Simulation summary

* Mg at the Σ5 (001) twist grain boundary in fcc Cu, substituting for Cu, 1.56 solute atoms per nm²: PBEsol + Landauer transport (remark: the same calculation in r2SCAN missed its lab check on pure metals' clean boundaries; may not be converged) additional specific resistance due to the solute 0.011 fΩ m², Sharvin-corrected specific resistance 0.171 fΩ m², average probability of electron reflection 16.0 %, area-normalised Landauer conductance, G/A 0.9328 ×10¹⁵ S/m²
* Si at the (221)[1-10] Σ9 STGB of fcc Rh, replacing Rh, 1.15 solute atoms per nm²: LAK + Landauer transport (remark: the same calculation in r2SCAN missed its lab check on pure metals' clean boundaries; may not be converged) additional specific resistance due to the solute 0.037 fΩ m², Sharvin-corrected specific resistance 0.434 fΩ m², average probability of electron reflection 49.7 %, area-normalised Landauer conductance, G/A 1.144 ×10¹⁵ S/m²
* Ag at the [1-10]-tilt Σ11 (113) symmetric grain boundary in fcc Ir, replacing Ir, 2.72 solute atoms per nm²: PBEsol + spin-orbit coupling + Landauer transport (remark: the same calculation in r2SCAN missed its lab check on pure metals' clean boundaries; may not be converged) additional specific resistance due to the solute 0.171 fΩ m², Sharvin-corrected specific resistance 0.500 fΩ m², average probability of electron reflection 49.2 %, area-normalised Landauer conductance, G/A 0.9841 ×10¹⁵ S/m²
* Ni on the Ru site at the Σ3 (111)[1-10] symmetric tilt grain boundary of CsCl-type RuAl, number of solute atoms per unit GB area = 6.49 nm⁻²: r2SCAN + Landauer transport (remark: this method missed its lab check on pure metals' clean boundaries; the solute hardly binds there; the solute's site lies off the boundary plane; may not be converged) additional specific resistance due to the solute -0.59 fΩ m², Sharvin-corrected specific resistance 0.915 fΩ m², average probability of electron reflection 55.9 %, area-normalised Landauer conductance, G/A 0.6115 ×10¹⁵ S/m²
* ruthenium on the Co sublattice at the Σ11 (113)[1-10] symmetric tilt grain boundary in fluorite CoSi2, number of solute atoms per unit GB area = 1.07 nm⁻²: LAK + Landauer transport (remark: the same calculation in r2SCAN missed its lab check on pure metals' clean boundaries; may not be converged) additional specific resistance due to the solute -0.26 fΩ m², Sharvin-corrected specific resistance 1.80 fΩ m², average probability of electron reflection 58.9 %, area-normalised Landauer conductance, G/A 0.3266 ×10¹⁵ S/m²
* Si in place of Ti at the (101) twin boundary in C54-phase TiSi2, 1.24 solute atoms nm⁻², cell setting with a shortest and c longest: LAK + Landauer transport (remark: the same calculation in r2SCAN missed its lab check on pure metals' clean boundaries; may not be converged) additional specific resistance due to the solute 0.298 fΩ m², Sharvin-corrected specific resistance 1.26 fΩ m², average probability of electron reflection 45.0 %, area-normalised Landauer conductance, G/A 0.3561 ×10¹⁵ S/m²
* interstitial O at the asymmetric 70° grain boundary (10 -6 -4 1)/(8 -6 -2 -9) in hcp Ru, site ranked 41 of 137 from the most stable by a learned potential, 0.99 solute atoms per nm²: r2SCAN + Landauer transport (remark: this method missed its lab check on pure metals' clean boundaries; it moved off that site as it relaxed) additional specific resistance due to the solute 0.003 fΩ m², Sharvin-corrected specific resistance 0.762 fΩ m², R̄ (incident from (10 -6 -4 1) grain) 51.7 %, R̄ (incident from (8 -6 -2 -9) grain) 57.5 %, area-normalised Landauer conductance, G/A 0.7164 ×10¹⁵ S/m²
* N at the Σ13 (510)[001] symmetric tilt grain boundary in bcc Mo, interstitial, 3.95 solute atoms per nm²: LAK + Landauer transport (remark: the same calculation in r2SCAN missed its lab check on pure metals' clean boundaries; may not be converged) additional specific resistance due to the solute 0.31 fΩ m², Sharvin-corrected specific resistance 0.934 fΩ m², average probability of electron reflection 52.8 %, area-normalised Landauer conductance, G/A 0.5647 ×10¹⁵ S/m²
* Zn on the Al site at the Σ3 (112)[1-10] symmetric tilt grain boundary of CsCl-type NiAl, number of solute atoms per unit GB area = 4.98 nm⁻²: PBEsol + Landauer transport (remark: the same calculation in r2SCAN missed its lab check on pure metals' clean boundaries; may not be converged) additional specific resistance due to the solute 0.052 fΩ m², Sharvin-corrected specific resistance 0.332 fΩ m², average probability of electron reflection 25.9 %, area-normalised Landauer conductance, G/A 0.7780 ×10¹⁵ S/m²
* Mg substituting for Cu at the (101)[010] symmetric tilt grain boundary in θ-CuAl2, 1.08 solute atoms per nm²: r2SCAN + Landauer transport (remark: this method missed its lab check on pure metals' clean boundaries; a lower structure of the clean boundary exists; may not be converged) additional specific resistance due to the solute 0.049 fΩ m², Sharvin-corrected specific resistance 0.718 fΩ m², average probability of electron reflection 41.2 %, area-normalised Landauer conductance, G/A 0.5740 ×10¹⁵ S/m²